First-principles data

When LaMgPd2In4 (Amm2) is calculated with r²SCAN, the ε″ (interband, 3 eV) is 13 and the ε″ (interband, 5 eV) is 5.6.

We ran r2SCAN+rVV10 on SrAuSb (I41md) and found that its density of states at the Fermi level with spin-orbit coupling is 0.28 per eV per atom.

When AgAl2O(BO3)2 (C2) is calculated with r²SCAN, the hole effective density of states (Nv) at room temperature is 2.4e+20 cm⁻³, the energy separation to the next valence band of the same spin is 0.06 eV and the E_VBM − E_VBM(opposite spin) is 0.01 eV.

We ran HSE06 on Y2PdSi2 (C2/m) and found that its computed band gap Eg is 0.00 eV.

When Sb2F13 (P-1) is calculated with r2SCAN+rVV10, the density of states at the Fermi level is 0.52 per eV per atom.

When V12CoAl3 (Pmmm) is calculated with r²SCAN, the vanadium 3d density of states at the Fermi energy per eV per vanadium atom is 1.30, the cobalt 3d density of states at the Fermi energy per eV per cobalt atom is 0.47 and the aluminum 3p density of states at the Fermi energy per eV per aluminum atom is 0.23.

When ZrNbO4 (Cmmm) is calculated with r²SCAN, the magnetic moment is 0.00 Bohr magnetons per atom.

When HfTaTe4 (P2/m) is calculated with r2SCAN+rVV10, the number of 5d electrons per hafnium atom in filled states is 3.0, the number of 5d electrons per tantalum atom in filled states is 3.9, the occupied Ta 5d band centre relative to EF is -2.95 eV, the number of 5s electrons per tellurium atom in filled states is 1.8, the occupied Te 5s band centre relative to EF is -11.54 eV and the number of 5p electrons per tellurium atom in filled states is 4.3.